DFT results

DFT-HSE06 run on HgCd7Se7Te in P3m1, Au at the Cd position (Au_Cd) (site 1 of 7), 1 in 21 (remark: doubtful: it includes the strain energy of another functional's geometry) finished: substitution energy = 2.54 eV
DFT-PBEsol run on Mn2Fe2Co3 in I4/mmm finished: lowest optical phonon at the zone centre (negative if imaginary) = 134.9 cm⁻¹
DFT-r2SCAN run on Cd4HgSeTe4 in Imm2, (010) surface, 11.4 Å film finished: electron affinity = 4.34 eV
PET-OMAD-S (machine-learned potential) run on PtRhScY in P4mm, (110) surface plane, 11.7 Å film finished: surface energy = 1.22 J/m2
DFT-PBEsol run on CdLi2Sb, (110) thin film, about 7 Å thick, with Zn for the outermost Cd finished: density of states within about 0.2 eV of the Fermi level = 0.281 states/eV per atom
DFT-PBEsol run on GaIn4AsSb4 in R3m, (11-20) surface plane, 6.7 Å film finished: ionization energy = 4.67 eV
PET-OMat-S+D3(BJ) (machine-learned potential) run on Ti3Br2Cl4 in P1 finished: bulk modulus = 33 GPa
PBEsol+D3(BJ) run on In5GaSb6 in C2 (remark: doubtful: it includes the strain energy of another functional's geometry) finished: energy of formation = -0.01 eV/atom
DFT-HSE06 run on BaTiS4 in C2/c, Zr substituting for Ti, 1 in 8 finished: lattice constant a = 7.039 Å, lattice constant b = 16.96 Å, lattice constant c = 5.686 Å, mean distance from the doped site to its 6 nearest neighbours = 2.572 Å, change in volume per atom = 0.991 %
DFT-HSE06 run on CuY3Mg3Ge2 in P-62m, neutral Cu antisite on the Y site (Cu_Y), 27-atom cell finished: density of states within about 0.4 eV of the Fermi level = 0.235 states/eV per atom
DFT-PBEsol run on Ni9Sc2Ba in R-3m finished: elastic constant C13 = 98.02 GPa, elastic constant C33 = 245.6 GPa, elastic constant C44 = 53.13 GPa, largest spin moment on one atom = 0.044 μB, Poisson's ratio (Hill average) = 0.336
DFT (LDA) run on GaAl3Sb2As2 in Amm2 finished: mean electron mass = 0.06 m_e
r²SCAN+D3(BJ)-ATM run on wolframite-type ScNbO4 in P2/c, (010) surface, 17.0 Å film finished: ionization energy = 7.35 eV
DFT-r2SCAN run on Ge6Si3C in I-4m2, N at the C position (N_C), 1 in 5 finished: substitution energy = -0.33 eV
DFT-r2SCAN run on Al3BN2P2 in P3m1 finished: density of states within about 0.2 eV of the Fermi level = 0.033 states/eV per atom
DFT-HSE06 run on Sn2Zn2Sr in P2_1/m, (010) surface plane, 9.0 Å film finished: work function = 3.83 eV